DFT results

With r2SCAN+D4, we obtain for lutetium(III) selenide in R3̄m a mean atomic volume of 27.0 Å3/atom.
With r2SCAN+rVV10, we obtain for scandium copper sulfide (Sc₂CuS) in Cmcm a mean atomic volume of 17.6 Å3/atom.
With HSE06, we obtain for beta-sulphur trioxide in P2₁/c a computed min. direct gap of 7.64 eV.
Calculations on Ag1 As1 I2 Sr2 in P6₃/mmc with r2SCANh yield a computed band gap Eg of 1.37 eV.
Calculations on lead zirconium titanium oxide (Pb₃ZrTi₂O₉) in Pmm2 with r2SCAN yield a density of 7.76 g/cm³, a signed distance to the hull of all other phases (positive above) of 22 meV per atom and a cohesive energy Ec of 5.84 eV per atom.
Calculations on N1 O5 Ta1 Ti2 in I4₁md with HSE06 yield a computed min. direct gap of 2.84 eV, a computed band-gap energy (incl. SOC) of 2.84 eV, a density of 5.75 g/cm³ and a signed distance to the hull of all other phases (positive above) of 44 meV per atom.
With r2SCAN, we obtain for the (212) face of intermetallic CoGaAl in Pnma (spin-unpolarized) a surface energy γ of 1.62 J/m^2.
With r2SCAN+U, we obtain for magnesium nickel scandium oxide (Mg₁₀Ni₅Sc₄O₂₁) in C2/c a maximum magnetic moment on an individual atom of 1.68 Bohr magnetons, a spontaneous magnetization of 0.00 T and an energy change from FM to the most stable non-FM ordering of -34 meV per magnetic atom.
Calculations on barium iridium phosphide (BaIr₂P₂) in I4/mmm with r2SCAN+rVV10 yield a modulus of rigidity of 60 GPa and a Young's modulus of elasticity of 153 GPa.
With HSE06, we obtain for neutral v_{O} in cubic pyrochlore yttrium pyrogermanate a net moment change per monovacancy (ΔM_vac) of 0.00 Bohr magnetons.
Calculations on SrLa3W3ReN12 in R3 with r2SCAN yield a density of 9.01 g/cm³ and a signed distance to the hull of all other phases (positive above) of 37 meV per atom.
With r2SCAN+U, we obtain for calcium manganese oxide (Ca₅Mn₂O₈) in Immm an enthalpy of formation of -2.85 eV per atom.
Calculations on B1 C1 Na1 in P6̄m2 with r2SCAN yield a mean atomic volume of 9.5 Å3/atom.
Calculations on potassium titanium oxide (KTi₂O₄) in Pmmn with r2SCAN yield a density of 3.37 g/cm³, a signed distance to the hull of all other phases (positive above) of 3 meV per atom and a cohesive energy Ec of 6.10 eV per atom.
Calculations on scandium iridium bromide (Sc₇IrBr₁₂) in R3̄ with r2SCAN+rVV10 yield a modulus of rigidity of 19 GPa and a Young's modulus of elasticity of 47 GPa.
Calculations on B1 La1 S3 in Pna2₁ with r2SCAN yield a net magnetization of 0.00 Bohr magnetons per atom.
Calculations on the (10-11) surface of Ba13Au14Bi14 in P-3 with r2SCAN yield a surface energy γ of 0.51 J/m^2.
Calculations on ordered Sn₀.₅Ge₀.₅As in C2/m with r2SCAN+rVV10 yield a mean atomic volume of 25.6 Å3/atom.
Calculations on intermetallic RePt₂ in P6₃/mmc with r2SCAN yield a density of 21.24 g/cm³, a signed distance to the hull of all other phases (positive above) of 77 meV per atom, a cohesive energy Ec of 6.32 eV per atom and a DOS(EF) of 0.88 per eV per atom.
With HSE06, we obtain for CuMg5O6 in C2/m an enthalpy of formation of -2.42 eV per atom.
With r2SCAN+rVV10, we obtain for sodium tin nitride (NaSnN) in P6₃mc a modulus of rigidity of 38 GPa and a Young's modulus of elasticity of 96 GPa.
With r2SCAN+U ΔSCF, scaled to measurement, we obtain for Al1 Ba1 Ga2 Li1 N4 in P4₂/m an estimated position of the lowest-energy 4f–5d absorption of trivalent cerium of 2.15 eV.
With HSE06, we obtain for potassium beryllium tin selenide (K₂BeSnSe₄) in I4̄2m a computed band gap Eg of 2.69 eV.
Calculations on cristobalite-like germanium diselenide in I4̄2d with r2SCAN+rVV10 yield a Se vacancy formation energy E_vac at the surface of 0.96 eV.